intermetallic PtCu3 (Pm-3m, no. 221), (110)-plane biaxial strain: +1% by vdW-DF (remark: doubtful) -> mean Fermi speed 5.933 10⁵ m/s
Ca2ZnO3 (calcium zinc oxide) (Immm, no. 71) by r2SCAN+D3(BJ) (remark: without LO-TO splitting) -> highest Γ-point phonon frequency 483 cm⁻¹
SnZn3Se3Te (R3m, no. 160) by r2SCAN -> average DOS within approximately ±0.2 eV of the Fermi level 0.163 states/eV per atom
CoV (Pm-3m), -0.5% uniaxial strain along [110] by LAK -> total magnetic moment per atom 0.99 μB per atom
CdGaSbTe (R3m, no. 160) by PET-OMAD-S (machine-learned potential) -> bulk modulus 41 GPa
Mn6CN2 (P-31m, no. 162), P = 10 GPa by rev-vdW-DF2+SOC -> average DOS within approximately ±0.2 eV of the Fermi level 0.989 states/eV per atom, largest on-site spin moment 1.614 Bohr magnetons, maximum absolute m_orb over all atomic sites 0.008 Bohr magnetons
intermetallic Gd2AgZn (P4/mmm, no. 123) by optB88-vdW+U+SOC -> total magnetic moment per atom 3.71 μB per atom
Mn2CoSi (manganese cobalt silicide) (F-43m, no. 216) by LDA (remark: doubtful) -> total magnetic moment per atom 0.75 μB per atom
Eu3SnZnTe5 (europium tin zinc telluride) (R3m, no. 160), P = 0.5 GPa by PBEsol -> cell parameter a 4.381 Å, unit-cell parameter c 54.34 Å, calculated density 7.049 g/cm3, ⟨d_NN⟩ 3.085 Å, minimum first-shell distance around Eu 3.154 Å, distance from europium to the furthest atom in its first coordination sphere 3.191 Å
CrMoS4Cl (P4/nmm, no. 129) by rVV10 (remark: without LO-TO splitting) -> highest Γ-point phonon frequency 472 cm⁻¹
SrCa4MgS6 (strontium calcium magnesium sulfide) (C2/m, no. 12) by r2SCAN -> reciprocal of the direction-averaged inverse hole effective mass 0.537 m_e, median ħω of optical transitions 6.955 eV
intermetallic Hf5Mn4Co (P4/mmm, no. 123) by PBEsol -> calculated density 12.82 g/cm3, ⟨d_NN⟩ 2.691 Å, cell parameter a 3.121 Å, unit-cell parameter c 15.57 Å, average Mn-site bond length (first coordination sphere) 2.814 Å
NiIrGe2 (P21/m) by PET-OMat-S (machine-learned potential) -> softest optical mode frequency at q = 0 (negative if unstable) 84.61 cm⁻¹
LiLa2NbO6 (P21/c), +1% uniaxial strain along [001], other dimensions held by OFR2 -> calculated direct gap E_g,dir 3.653 eV
KScPb2O6 (P4/mmm), at 6 GPa by r2SCAN -> average DOS within approximately ±0.2 eV of the Fermi level 0.109 states/eV per atom
Ba2CdO3 (I4/mmm), on the lattice of Sr2CdO3 by vdW-DF-C09 -> c33 321.5 GPa, c44 3.36 GPa, Hill-averaged Poisson ratio 0.416